At the DFT-PBEsol level, a (110) film of VRu (about 8 Å thick, with Cu for the outermost Ru) shows a mean distance to the nearest neighbour of 2.535 Å, a height between the outermost atoms of 6.395 Å and a distance from a replaced site to the nearest atom of the rest of the film of 2.522 Å. According to DFT-r2SCAN, the (010) surface plane of orthorhombic ScNiGe (Pnma) (slab thickness = 4.0 Å) has a mean distance to the nearest neighbour of 2.415 Å, a distance between the film's outermost nuclei of 2.263 Å and a shortest distance between two atoms of 2.365 Å. At the DFT-r2SCAN level, the (110) surface plane of tetragonal CeSiO₄ (I4₁/amd) (slab thickness = 9.9 Å) shows a mean distance to the nearest neighbour of 1.741 Å, a distance between the film's outermost nuclei of 9.241 Å and a shortest distance between two atoms of 1.631 Å. At the DFT-r2SCAN level, the (11-20) surface plane of hexagonal Mo₃Ru₂Ni (P-6m2) (slab thickness = 6.8 Å) shows a mean distance to the nearest neighbour of 2.516 Å, a distance between the film's outermost nuclei of 5.275 Å and a shortest distance between two atoms of 2.348 Å. According to DFT-r2SCAN, the (110) surface plane of cubic ScRhCuAl (F-43m) (slab thickness = 8.7 Å) has a mean distance to the nearest neighbour of 2.586 Å, a distance between the film's outermost nuclei of 6.857 Å and a shortest distance between two atoms of 2.525 Å. According to DFT-r2SCAN, the (010) surface of In3GaN2As2 (Cm) (3.8 Å film) has a mean distance to the nearest neighbour of 2.101 Å, a distance between the film's outermost nuclei of 3.764 Å and a shortest distance between two atoms of 1.853 Å. According to DFT-r2SCAN, the (100) surface plane of orthorhombic BaCaSi (Pnma) (slab thickness = 12.7 Å) has a mean distance to the nearest neighbour of 3.097 Å, a distance between the film's outermost nuclei of 11.68 Å and a shortest distance between two atoms of 2.855 Å. According to DFT-r2SCAN, the (100) surface plane of tetragonal MgHf₂Ni₂ (P4/mbm) (slab thickness = 14.4 Å) has a mean distance to the nearest neighbour of 2.609 Å, a distance between the film's outermost nuclei of 12.95 Å and a shortest distance between two atoms of 2.500 Å. At the DFT-HSE06 level, the (010) surface plane of monoclinic Ag₂HgSnS₃Te (Cm) (slab thickness = 4.1 Å) shows a mean distance to the nearest neighbour of 2.408 Å, a distance between the film's outermost nuclei of 4.224 Å and a shortest distance between two atoms of 2.342 Å. According to DFT-r2SCAN, the (11-20) surface plane of NiAs-type TiSe (slab thickness = 6.7 Å) has a mean distance to the nearest neighbour of 2.477 Å, a distance between the film's outermost nuclei of 5.598 Å and a shortest distance between two atoms of 2.410 Å. At the DFT-PBEsol level, a (10-10) film of TiPdIn (about 8 Å thick, with Zn for the outermost In) shows a mean distance to the nearest neighbour of 2.578 Å, a height between the outermost atoms of 6.589 Å and a distance from a replaced site to the nearest atom of the rest of the film of 2.537 Å. According to DFT-HSE06, the (010) surface plane of orthorhombic MgCd₂SSe₂ (Cmc2₁) (slab thickness = 3.6 Å) has a mean distance to the nearest neighbour of 2.450 Å, a distance between the film's outermost nuclei of 1.979 Å and a shortest distance between two atoms of 2.363 Å. At the DFT-r2SCAN level, the (010) surface plane of orthorhombic Ru₂Co₂NiAl₅ (Amm2) (slab thickness = 4.1 Å) shows a mean distance to the nearest neighbour of 2.459 Å, a distance between the film's outermost nuclei of 2.781 Å and a shortest distance between two atoms of 2.391 Å. According to DFT-r2SCAN, the (100) surface of TiPt3 (I4/mmm) (5.8 Å film) has a mean distance to the nearest neighbour of 2.699 Å, a distance between the film's outermost nuclei of 3.854 Å and a shortest distance between two atoms of 2.664 Å. At the DFT-HSE06 level, the (11-20) surface of GaBP2 (P3m1) (5.2 Å film) shows a mean distance to the nearest neighbour of 2.065 Å, a distance between the film's outermost nuclei of 4.377 Å and a shortest distance between two atoms of 1.881 Å. According to DFT-PBEsol, the (100) surface plane of tetragonal CeRuAsO (P4/nmm) (slab thickness = 4.1 Å) has a mean distance to the nearest neighbour of 2.272 Å, a distance between the film's outermost nuclei of 2.931 Å and a shortest distance between two atoms of 2.194 Å. At the DFT-r2SCAN level, the (110) surface plane of tetragonal Ti₅NiGa₄ (P4/mmm) (slab thickness = 5.9 Å) shows a mean distance to the nearest neighbour of 2.698 Å, a distance between the film's outermost nuclei of 4.063 Å and a shortest distance between two atoms of 2.494 Å. According to HSE06+D3, a sheet of Hf2SnSe5Te (Cm) (1 layer) has a mean distance to the nearest neighbour of 2.661 Å, a height between the outermost atoms of 3.352 Å, a lattice constant a of 3.809 Å and a lattice constant b of 19.98 Å. At the DFT-PBEsol level, the (101) surface of V2MnRu3 (P4/mmm) (11.3 Å film) (remark: not the ground state) shows a mean distance to the nearest neighbour of 2.472 Å, a distance between the film's outermost nuclei of 9.937 Å and a shortest distance between two atoms of 2.301 Å. At the DFT-r2SCAN level, the (010) surface plane of monoclinic Cs₂NaVO₄ (P2₁/m) (slab thickness = 9.2 Å) shows a mean distance to the nearest neighbour of 2.103 Å, a distance between the film's outermost nuclei of 8.445 Å and a shortest distance between two atoms of 1.687 Å. According to DFT-HSE06, the (010) surface plane of monoclinic InGa₂Al₂P₅ (Cm) (slab thickness = 5.9 Å) has a mean distance to the nearest neighbour of 2.355 Å, a distance between the film's outermost nuclei of 4.495 Å and a shortest distance between two atoms of 2.314 Å. According to DFT-r2SCAN, the (110) surface plane of tetragonal IrRh₂Pt (P4/mmm) (slab thickness = 3.8 Å) has a mean distance to the nearest neighbour of 2.565 Å, a distance between the film's outermost nuclei of 1.860 Å and a shortest distance between two atoms of 2.476 Å. At the DFT-PBEsol level, a (001)-oriented slab of Y₅InTe₄ (approximately 9 Å thick, indexed in the ordered unit cell, with Ga on the outermost In sites) shows a mean distance to the nearest neighbour of 2.945 Å, a height between the outermost atoms of 6.416 Å and a distance from a replaced site to the nearest atom of the rest of the film of 2.856 Å. At the DFT-r2SCAN level, the (010) surface of TaW3 (Immm) (9.0 Å film) shows a mean distance to the nearest neighbour of 2.705 Å, a distance between the film's outermost nuclei of 6.804 Å and a shortest distance between two atoms of 2.670 Å. According to DFT-r2SCAN, the (100) surface plane of tetragonal Ti₄CrGa₃ (I4/mmm) (slab thickness = 6.4 Å) has a mean distance to the nearest neighbour of 2.615 Å, a distance between the film's outermost nuclei of 4.683 Å and a shortest distance between two atoms of 2.478 Å. At the DFT-PBEsol level, a (001)-oriented slab of TiGe (roughly 9 Å in thickness, outermost Ti sites occupied by Si) shows a mean distance to the nearest neighbour of 2.556 Å, a height between the outermost atoms of 8.266 Å and a distance from a replaced site to the nearest atom of the rest of the film of 2.536 Å. According to DFT-PBEsol, the (100) surface plane of tetragonal SmOBr (P4/nmm) (slab thickness = 3.9 Å) has a mean distance to the nearest neighbour of 2.471 Å, a distance between the film's outermost nuclei of 2.879 Å and a shortest distance between two atoms of 2.209 Å. At the DFT-r2SCAN level, the (10-10) surface plane of rhombohedral MgAu₄Zn₂Al (R-3m) (slab thickness = 6.5 Å) shows a mean distance to the nearest neighbour of 2.628 Å, a distance between the film's outermost nuclei of 5.555 Å and a shortest distance between two atoms of 2.514 Å. At the DFT-r2SCAN level, the (100) surface plane of tetragonal BaPt₂Zn₂ (I4/mmm) (slab thickness = 10.8 Å) shows a mean distance to the nearest neighbour of 2.692 Å, a distance between the film's outermost nuclei of 8.618 Å and a shortest distance between two atoms of 2.506 Å. According to DFT-r2SCAN, the (110) surface of Mg5ZnGa4 (P4/mmm) (7.0 Å film) has a mean distance to the nearest neighbour of 2.862 Å, a distance between the film's outermost nuclei of 5.005 Å and a shortest distance between two atoms of 2.790 Å. At the DFT-r2SCAN level, the (100) surface plane of orthorhombic BaSr₂Zn₄ (Immm) (slab thickness = 8.8 Å) shows a mean distance to the nearest neighbour of 2.893 Å, a distance between the film's outermost nuclei of 7.445 Å and a shortest distance between two atoms of 2.569 Å. At the DFT-HSE06 level, the (001) surface plane of monoclinic InGaTe₃ (P2₁/c) (slab thickness = 5.5 Å) shows a mean distance to the nearest neighbour of 2.633 Å, a distance between the film's outermost nuclei of 5.385 Å and a shortest distance between two atoms of 2.564 Å.